DFT results

| Compound | Space group | Method | Vibrational free energy at 50 K [meV atom⁻¹] | Vibrational free energy at 100 K [meV atom⁻¹] | Vibrational free energy at 200 K [meV atom⁻¹] | Vibrational free energy at 298 K [meV atom⁻¹] | Vibrational free energy at 600 K [meV atom⁻¹] | Vibrational free energy at 1000 K [meV atom⁻¹] |
|---|---|---|---|---|---|---|---|---|
| monoclinic SrCuSbSe3 | P21/m, #11 | r²SCAN+rVV10 | 20 | 13 | -14 | -52 | -216 | -492 |
| orthorhombic silicon phosphide | Cmc21, #36 | r²SCAN+rVV10 | 60 | 59 | 49 | 32 | -57 | -232 |
| NiRhTeO6 | P42nm | r²SCAN+U | 74 | 73 | 66 | 53 | -22 | -176 |
| tetragonal Ca5Sb3F | I4/mcm, #140 | r²SCAN+rVV10 | 28 | 23 | 1 | -31 | -174 | -424 |
| orthorhombic Co6Al5Si | Cmmm, #65 | r2SCAN | 52 | 51 | 43 | 25 | -67 | -247 |
| monoclinic AgPtO2 | P2/m, #10 | r2SCAN | 58 | 55 | 39 | 16 | -92 | -291 |
| NiAs-type aluminium phosphide | P63/mmc, #194 | r2SCAN | 48 | 46 | 36 | 17 | -83 | -273 |
| rhombohedral Ca3YRhO6 | R-3c, #167 | r2SCAN | 58 | 57 | 47 | 30 | -61 | -239 |
| rhombohedral CaIn4SnS8 | R3m, #160 | r²SCAN+rVV10 | 31 | 26 | 6 | -26 | -164 | -407 |
| monoclinic Pu2(CN2)3 | C2/m, #12 | r2SCAN | 102 | 100 | 90 | 72 | -13 | -176 |
| Ba4TiP4 | P-43n | r²SCAN+rVV10 | 28 | 22 | -1 | -36 | -184 | -440 |
| Sr6TeSe3S2 | C2/m | r²SCAN+rVV10 | 23 | 18 | -6 | -41 | -193 | -455 |